First-principles data

crystal; symmetry; functional; remark; result
NaGdSe2; R-3m; PBEsol0; -; lowest ω_opt(Γ) (< 0 if imaginary) 111.1 cm⁻¹
tetragonal Cs2F5OTa; I4mm; r²SCAN+D3(BJ)-ATM; doubtful; directionally averaged hole effective mass (harmonic mean) 3.558 m_e